## S at the Σ9 (111)/(-1-15)[1-10] asymmetric tilt grain boundary in fcc Cu, substituting for Cu, 1.0 solute atoms per nm²
LAK + Landauer transport results
remark: the same calculation in r2SCAN missed its lab check on pure metals' clean boundaries; a lower structure may exist; may not be converged
solute-induced increase in specific grain boundary resistance: 0.134 fΩ m²
specific resistance: 0.280 fΩ m²
mean electron reflectance with the (111) grain as the incident side: 23.5 %
mean electron reflectance with the (-1-15) grain as the incident side: 24.2 %
areal Landauer conductance: 0.8534 ×10¹⁵ S/m²